Simulation summary

Task: estimate the DFT-r2SCAN result for rhombohedral GaAl(BO3)2 (No. 148).
Answer: volume 8 A^3/atom

Q: What does r2SCAN+rVV10 give for rhombohedral ZnSi2S (No. 160)?
A: The volume is 20 A^3/atom.